First-principles data

beta-gallium selenide (P63/mmc) by AMSET without the carriers' screening of phonons (r2SCAN's bands fitted to HSE06's, with spin-orbit coupling) => relative contribution of polar optical phonons to electron scattering in the pure crystal at 600 K 92 %, n-type power factor anisotropy at 600 K (AMSET, best-axis peak over worst-axis value at the same doping) 2.4, AMSET-calculated best-axis power factor (PF) at 600 K, maximized over electron concentration 41.1 μW/(cm K²), AMSET n-type conductivity at 600 K for n = 10¹⁹ cm⁻³ 121 S/cm, μn from AMSET at 600 K and 10¹⁹ electrons/cm³ 75 cm²/Vs
AsS2 (P21) by AMSET without the carriers' screening of phonons (r2SCAN's bands fitted to HSE06's, with spin-orbit coupling) => relative contribution of polar optical phonons to electron scattering in the pure crystal at 600 K 92 %, n-type power factor anisotropy at 600 K (AMSET, best-axis peak over worst-axis value at the same doping) 25.2, AMSET-calculated best-axis power factor (PF) at 600 K, maximized over electron concentration 27.8 μW/(cm K²), AMSET n-type conductivity at 600 K for n = 10¹⁹ cm⁻³ 19 S/cm, μn from AMSET at 600 K and 10¹⁹ electrons/cm³ 12 cm²/Vs
cubic spinel zinc indate by AMSET without the carriers' screening of phonons (r2SCAN's bands fitted to HSE06's, with spin-orbit coupling) => relative contribution of polar optical phonons to electron scattering in the pure crystal at 600 K 99 %, n-type power factor anisotropy at 600 K (AMSET, best-axis peak over worst-axis value at the same doping) 1.0, AMSET-calculated best-axis power factor (PF) at 600 K, maximized over electron concentration 2.3 μW/(cm K²), AMSET n-type conductivity at 600 K for n = 10¹⁹ cm⁻³ 59 S/cm, μn from AMSET at 600 K and 10¹⁹ electrons/cm³ 37 cm²/Vs
AgMg2InS4 (Cm) by AMSET without the carriers' screening of phonons (r2SCAN's bands fitted to HSE06's, with spin-orbit coupling) => relative contribution of polar optical phonons to electron scattering in the pure crystal at 600 K 95 %, n-type power factor anisotropy at 600 K (AMSET, best-axis peak over worst-axis value at the same doping) 1.7, AMSET-calculated best-axis power factor (PF) at 600 K, maximized over electron concentration 3.7 μW/(cm K²), AMSET n-type conductivity at 600 K for n = 10¹⁹ cm⁻³ 55 S/cm, μn from AMSET at 600 K and 10¹⁹ electrons/cm³ 34 cm²/Vs
stannite copper zinc germanium sulfide by AMSET without the carriers' screening of phonons (r2SCAN's bands fitted to HSE06's, with spin-orbit coupling) => relative contribution of polar optical phonons to electron scattering in the pure crystal at 600 K 92 %, n-type power factor anisotropy at 600 K (AMSET, best-axis peak over worst-axis value at the same doping) 1.6, AMSET-calculated best-axis power factor (PF) at 600 K, maximized over electron concentration 11.9 μW/(cm K²), AMSET n-type conductivity at 600 K for n = 10¹⁹ cm⁻³ 132 S/cm, μn from AMSET at 600 K and 10¹⁹ electrons/cm³ 82 cm²/Vs
LaF3 (P63/mmc) by AMSET without the carriers' screening of phonons (r2SCAN's bands fitted to HSE06's, with spin-orbit coupling) => relative contribution of polar optical phonons to electron scattering in the pure crystal at 600 K 86 %, n-type power factor anisotropy at 600 K (AMSET, best-axis peak over worst-axis value at the same doping) 1.9, AMSET-calculated best-axis power factor (PF) at 600 K, maximized over electron concentration 0.4 μW/(cm K²), AMSET n-type conductivity at 600 K for n = 10¹⁹ cm⁻³ 0.00 S/cm, μn from AMSET at 600 K and 10¹⁹ electrons/cm³ 0.0 cm²/Vs
GaOF (Pmn21) by AMSET without the carriers' screening of phonons (r2SCAN's bands fitted to HSE06's, with spin-orbit coupling) => relative contribution of polar optical phonons to electron scattering in the pure crystal at 600 K 87 %, n-type power factor anisotropy at 600 K (AMSET, best-axis peak over worst-axis value at the same doping) 1.1, AMSET-calculated best-axis power factor (PF) at 600 K, maximized over electron concentration 1.3 μW/(cm K²), AMSET n-type conductivity at 600 K for n = 10¹⁹ cm⁻³ 19 S/cm, μn from AMSET at 600 K and 10¹⁹ electrons/cm³ 12 cm²/Vs
Ag2HgSiSe2S2 (C2) by AMSET without the carriers' screening of phonons (r2SCAN's bands fitted to HSE06's, with spin-orbit coupling) => relative contribution of polar optical phonons to electron scattering in the pure crystal at 600 K 94 %, n-type power factor anisotropy at 600 K (AMSET, best-axis peak over worst-axis value at the same doping) 1.6, AMSET-calculated best-axis power factor (PF) at 600 K, maximized over electron concentration 3.5 μW/(cm K²), AMSET n-type conductivity at 600 K for n = 10¹⁹ cm⁻³ 77 S/cm, μn from AMSET at 600 K and 10¹⁹ electrons/cm³ 48 cm²/Vs
PSe2 (P21) by AMSET without the carriers' screening of phonons (r2SCAN's bands fitted to HSE06's, with spin-orbit coupling) => relative contribution of polar optical phonons to electron scattering in the pure crystal at 600 K 88 %, n-type power factor anisotropy at 600 K (AMSET, best-axis peak over worst-axis value at the same doping) 19.1, AMSET-calculated best-axis power factor (PF) at 600 K, maximized over electron concentration 49.6 μW/(cm K²), AMSET n-type conductivity at 600 K for n = 10¹⁹ cm⁻³ 27 S/cm, μn from AMSET at 600 K and 10¹⁹ electrons/cm³ 17 cm²/Vs
chalcopyrite ZnSiAs2 (I-42d) by AMSET without the carriers' screening of phonons (r2SCAN's bands fitted to HSE06's, with spin-orbit coupling) => relative contribution of polar optical phonons to electron scattering in the pure crystal at 600 K 90 %, n-type power factor anisotropy at 600 K (AMSET, best-axis peak over worst-axis value at the same doping) 1.2, AMSET-calculated best-axis power factor (PF) at 600 K, maximized over electron concentration 76.8 μW/(cm K²), AMSET n-type conductivity at 600 K for n = 10¹⁹ cm⁻³ 201 S/cm, μn from AMSET at 600 K and 10¹⁹ electrons/cm³ 125 cm²/Vs
Ag2Ga2SeS3 (C2) by AMSET without the carriers' screening of phonons (r2SCAN's bands fitted to HSE06's, with spin-orbit coupling) => relative contribution of polar optical phonons to electron scattering in the pure crystal at 600 K 90 %, n-type power factor anisotropy at 600 K (AMSET, best-axis peak over worst-axis value at the same doping) 1.1, AMSET-calculated best-axis power factor (PF) at 600 K, maximized over electron concentration 4.7 μW/(cm K²), AMSET n-type conductivity at 600 K for n = 10¹⁹ cm⁻³ 130 S/cm, μn from AMSET at 600 K and 10¹⁹ electrons/cm³ 81 cm²/Vs
chalcopyrite magnesium germanium phosphide by AMSET without the carriers' screening of phonons (r2SCAN's bands fitted to HSE06's, with spin-orbit coupling) => relative contribution of polar optical phonons to electron scattering in the pure crystal at 600 K 94 %, n-type power factor anisotropy at 600 K (AMSET, best-axis peak over worst-axis value at the same doping) 1.4, AMSET-calculated best-axis power factor (PF) at 600 K, maximized over electron concentration 36.1 μW/(cm K²), AMSET n-type conductivity at 600 K for n = 10¹⁹ cm⁻³ 99 S/cm, μn from AMSET at 600 K and 10¹⁹ electrons/cm³ 62 cm²/Vs
chalcopyrite silver indium sulfide by AMSET without the carriers' screening of phonons (r2SCAN's bands fitted to HSE06's, with spin-orbit coupling) => relative contribution of polar optical phonons to electron scattering in the pure crystal at 600 K 90 %, n-type power factor anisotropy at 600 K (AMSET, best-axis peak over worst-axis value at the same doping) 1.0, AMSET-calculated best-axis power factor (PF) at 600 K, maximized over electron concentration 4.5 μW/(cm K²), AMSET n-type conductivity at 600 K for n = 10¹⁹ cm⁻³ 142 S/cm, μn from AMSET at 600 K and 10¹⁹ electrons/cm³ 88 cm²/Vs
Cd3Te2S (P3m1) by AMSET without the carriers' screening of phonons (r2SCAN's bands fitted to HSE06's, with spin-orbit coupling) => relative contribution of polar optical phonons to electron scattering in the pure crystal at 600 K 97 %, n-type power factor anisotropy at 600 K (AMSET, best-axis peak over worst-axis value at the same doping) 1.1, AMSET-calculated best-axis power factor (PF) at 600 K, maximized over electron concentration 3.9 μW/(cm K²), AMSET n-type conductivity at 600 K for n = 10¹⁹ cm⁻³ 162 S/cm, μn from AMSET at 600 K and 10¹⁹ electrons/cm³ 101 cm²/Vs
Bi2SeS2 (R-3m) by AMSET without the carriers' screening of phonons (r2SCAN's bands fitted to HSE06's, with spin-orbit coupling) => relative contribution of polar optical phonons to electron scattering in the pure crystal at 600 K 96 %, n-type power factor anisotropy at 600 K (AMSET, best-axis peak over worst-axis value at the same doping) 28.8, AMSET-calculated best-axis power factor (PF) at 600 K, maximized over electron concentration 6.1 μW/(cm K²), AMSET n-type conductivity at 600 K for n = 10¹⁹ cm⁻³ 93 S/cm, μn from AMSET at 600 K and 10¹⁹ electrons/cm³ 58 cm²/Vs
magnesium cyanamide (MgCN2) (R-3m) by AMSET without the carriers' screening of phonons (r2SCAN's bands fitted to HSE06's, with spin-orbit coupling) => relative contribution of polar optical phonons to electron scattering in the pure crystal at 600 K 90 %, n-type power factor anisotropy at 600 K (AMSET, best-axis peak over worst-axis value at the same doping) 1.6, AMSET-calculated best-axis power factor (PF) at 600 K, maximized over electron concentration 7.0 μW/(cm K²), AMSET n-type conductivity at 600 K for n = 10¹⁹ cm⁻³ 6 S/cm, μn from AMSET at 600 K and 10¹⁹ electrons/cm³ 4 cm²/Vs